SO2 adsorbed on the amorphous HfO2 surface carrying 6.7 OH per square nanometre, not dissociated, surface concentration 0.84E14 cm-2 by r2SCAN+rVV10 (remark: distant slab atoms move, so it may depend on the cell's size; one small patch, and a learned potential made the glass) → minimum O-Hf distance between adsorbate O and surface Hf 2.20 Å, minimum S-O distance between adsorbate S and surface O 1.68 Å, shortest O-H···O hydrogen bond length, from surface H to acceptor O 1.76 Å, largest change in S-O bond length on adsorption 0.095 Å